formula, space group, functional, calculated least direct gap [eV]
silicane (SiH), P-3m1, HSE06, 3.04